First-principles data

chalcopyrite ZnSiP2 in I-42d, Hg substituting for Zn, 1 in 10
functional: r2SCAN
substitution energy: 1.23 eV

Sr2TaNb4O9 in P4/mmm, Se substituting for O (next to 2 Ta), 1 in 18
functional: BEEF-vdW
remark: doubtful: it includes the strain energy of another functional's geometry
substitution energy: 4.16 eV

ZrPtIn5 in P4/mmm, Cu substituting for Pt, 1 in 4
functional: PET-OMat-S (machine-learned potential)
substitution energy: 1.51 eV

triclinic K₂N₂O₅ in P1, fluorine substitutional on oxygen (F_O) (site 2 of 5), 1 in 20
functional: PBEsol
remark: doubtful: the cell isn't fully relaxed
substitution energy: -0.27 eV

tetragonal Hf₂ZrCo₃ in P4/mmm, iridium substitutional on cobalt (Ir_Co) (14-fold site), 1 in 12
functional: PBEsol
substitution energy: -1.00 eV

MAX-phase V₂GaC, sulfur substitutional on carbon (S_C), 1 in 8
functional: SevenNet-0 (machine-learned potential)
substitution energy: 0.46 eV

Nb2Cu3Si in P63/mmc, Ta substituting for Nb, 1 in 12
functional: HSE06
substitution energy: 0.11 eV

wolframite-type MgWO₄ in P2/c, cobalt substitutional on magnesium (Co_Mg), 1 in 8
functional: r2SCAN+rVV10
substitution energy: 4.03 eV

tetragonal ThZn₄ in I4/mmm, aluminum substitutional on zinc (Al_Zn) (4-fold site), 1 in 20
functional: r2SCAN
substitution energy: -0.41 eV

tetragonal RuCu₃Zn₄ in P4/mmm, silver substitutional on zinc (Ag_Zn), 1 in 16
functional: rev-vdW-DF2
remark: doubtful: it includes the strain energy of another functional's geometry
substitution energy: 0.62 eV

orthorhombic ordered CdS₀.₇₅Se₀.₂₅ in Pmn2₁, gallium substitutional on cadmium (Ga_Cd) (site 1 of 3), 1 in 16
functional: r2SCAN
substitution energy: 1.08 eV

tetragonal Rh₂NiZn₄ in I4/mmm, gallium substitutional on zinc (Ga_Zn), 1 in 16
functional: vdW-DF2
remark: doubtful: it includes the strain energy of another functional's geometry
substitution energy: -0.20 eV

NbCo3Al2 in P4/mmm, Ge substituting for Al, 1 in 8
functional: OFR2
remark: doubtful: it includes the strain energy of another functional's geometry
substitution energy: 0.62 eV

monoclinic KLaSiSe₄ in P2₁, indium substitutional on silicon (In_Si), 1 in 4
functional: SG4
substitution energy: 1.42 eV

triclinic Ga₅BAs₆ in P1, silicon substitutional on arsenic (Si_As) (site 5 of 6), 1 in 24
functional: PBEsol
remark: doubtful
substitution energy: 0.65 eV

rhombohedral In₄Te₂SeS in R3m, aluminum substitutional on indium (Al_In) (site 1 of 4), 1 in 16
functional: PBEsol+D3(BJ)
remark: doubtful: it includes the strain energy of another functional's geometry
substitution energy: -0.13 eV